DFT results

With HSE06+BSE, we obtain for AlN (R3m) (at a pressure of 5 GPa) (remark: doubtful: the reference from which the result counts may be unsound) an E_b (lowest direct exciton) of 0.355 eV. As measured, AlN (P63mc) at ambient pressure has an exciton binding energy of 48 meV.